Computed values

DFT-r2SCAN run on CdAlAsSe (R3m) finished: ΔHf = -0.68 eV/atom
r2SCANh run on Cd₃Se₂S (Cc, No. 9) finished: ΔHf = -0.81 eV/atom
r2SCAN+rVV10 run on SmCrO4Cl (C2/m) finished: ΔHf = -2.58 eV/atom
DFT (LDA) run on Ta₃Ge (P4₂/n, No. 86) finished: ΔHf = -0.31 eV/atom
r2SCAN+rVV10 run on Al2S3 (Cc), no spin finished: ΔHf = -1.25 eV/atom [measured: Al2S3 (P61): formation enthalpy -724 kJ/mol (single crystal, 298 K)]
DFT-r2SCAN run on Ni₂₁Ce₂B₆ (Fm3̄m, No. 225) finished: ΔHf = -0.31 eV/atom
DFT-r2SCAN run on Pt₇NiN₁₆ (R3̄, No. 148) finished: ΔHf = 0.35 eV/atom
DFT-r2SCAN run on MnP-type VAs, no spin finished: ΔHf = -0.57 eV/atom
r2SCAN+U run on ordered MnSn₀.₀₆₂₅Si₀.₉₃₇₅O₃ (P1, No. 1) finished: ΔHf = -2.65 eV/atom
DFT-HSE06 run on Ir₃Si₅ (P2₁/c, No. 14) finished: ΔHf = -0.78 eV/atom
r2SCAN+U run on Ba8HgNi7F32 (P1) finished: ΔHf = -3.22 eV/atom
DFT-r2SCAN run on NiTaSi (Pnma, No. 62) finished: ΔHf = -0.71 eV/atom